Ta2NbN3 in P3 by r2SCAN -> electronic DOS in a window of about ±0.4 eV centered on the Fermi energy 0.097 states/eV per atom
Au (gold) in Fm-3m, neutral B in an interstitial position, supercell of 27 atoms by PBE (remark: doubtful) -> electronic DOS in a window of about ±0.4 eV centered on the Fermi energy 0.282 states/eV per atom
V3WC4 in Pm-3m, B substituting for C (next to 6 V), 6.25% B by RPBE -> electronic DOS in a window of about ±0.4 eV centered on the Fermi energy 0.541 states/eV per atom
Ta3NbS8 (tantalum niobium sulfide) in Pmm2, neutral Ta vacancy defect (site 1 of 3), supercell of 24 atoms by optB88-vdW -> electronic DOS in a window of about ±0.4 eV centered on the Fermi energy 0.592 states/eV per atom
NbWTe4 in P-6m2, neutral W-on-Nb antisite, 24-atom cell by r2SCAN (remark: doubtful) -> electronic DOS in a window of about ±0.4 eV centered on the Fermi energy 0.307 states/eV per atom
NiMoP2 (nickel molybdenum phosphide) in P6_3/mmc, substitutional W impurity at the Mo site, substituted fraction x = 1/8 by PBE -> electronic DOS in a window of about ±0.4 eV centered on the Fermi energy 0.340 states/eV per atom
TaN in P63/mmc by r2SCAN -> electronic DOS in a window of about ±0.4 eV centered on the Fermi energy 0.135 states/eV per atom
Pt in I4/mmm, under -1% of biaxial strain in the (001) plane by PBE (remark: doubtful) -> electronic DOS in a window of about ±0.4 eV centered on the Fermi energy 1.535 states/eV per atom